Calculated properties

Q: What does r2SCAN+rVV10 give for trigonal Ba3AgU2S9 (#156)?
A: The cohesive energy of the solid is 5.04 eV per atom and the calculated density is 5.33 g cm⁻³.

Task: estimate the r2SCAN result for orthorhombic BaLa2Ru (#59).
Answer: cohesive energy of the solid 4.26 eV per atom, density of states at the Fermi level 0.60 per eV per atom and unrenormalised electronic heat capacity coefficient 5.68 mJ/(mol K²)

Q: What does r2SCAN+rVV10 give for monoclinic Na2PaGeTe4 (#10)?
A: The cohesive energy of the solid is 3.75 eV per atom and the calculated density is 5.77 g cm⁻³.

Q: What does r2SCAN give for trigonal Ba6Rh2Pd (#162)?
A: The cohesive energy of the solid is 3.30 eV per atom, the density of states at the Fermi level is 0.49 per eV per atom, the unrenormalised electronic heat capacity coefficient is 10.44 mJ/(mol K²) and the calculated density is 5.00 g cm⁻³.